{"formula": "t-ZrO2 (101) slab in vacuum (P42/nmc, 6 cation layers)", "case": "indexed on a 3.6 × 3.6 × 5.2 Å cell, bare, doped with 2 Dy for Zr and 1 O vacancy per 45 Å² cell, dopants in the outermost cation layer", "xc": "PBEsol on r2SCAN+rVV10 geometries", "remark": "the same calculation in r2SCAN+rVV10 missed its lab check; the doped film is only metastable with the dopants in the middle", "E(Dy at site) − E(Dy at mid-film), negative if favorable [eV per Dy]": -0.432}